Within r²SCAN+rVV10, K2S3 (Cmc21) (remark: without LO-TO splitting) is found to have a highest zone-center phonon of 462 cm-1.

ordered GeTe0.875Se0.125 (R3m) (at 300 K) was studied in r²SCAN+rVV10, where its lattice thermal conductivity equals 2.4 W/(m K), its isotopically pure lattice thermal conductivity equals 2.5 W/(m K), its lattice thermal conductivity in 100 nm grains equals 2.0 W/(m K), its lattice thermal diffusivity equals 1.6 mm²/s, its isochoric heat capacity equals 1.51 MJ/(m³ K) and its heat capacity weighted anharmonic linewidth percent of frequency equals 1.7.